amorphous InGaZnO4 (cooled at 270 K/ps), O atom (bonded to 2 In and 1 Ga; to 3 In and 1 Ga without the defect; 3.11 Å from the defect) at an O vacancy (charge 0; the missing O was bonded to 2 In and 1 Ga; nearest metals In at 1.7 Å, In at 1.8 Å, Ga at 2.4 Å, Ga at 3.5 Å and In at 3.7 Å)
functional: HSE06 on r2SCAN geometries
remark: such values missed their lab check; a learned potential made the glass; includes a lasting rearrangement of the glass
quadrupole coupling C_Q of ¹⁷O: 4.14 MHz